formula, case, method, remark, bond length d(Ti-H) [Å], shortest Ti–N bond length [Å], max. Ti-N bond distance [Å]
bare TiN(100), "surface Ti atom (bonded to H and 5 N; 0.1 Å above the adsorbate-free surface's top heavy atom) beside the adsorbed product of the step BH3 → BH2* + H*, coverage 0.86 per nm²", r2SCAN+rVV10, the product may have lower forms, 1.76, 2.11, 2.23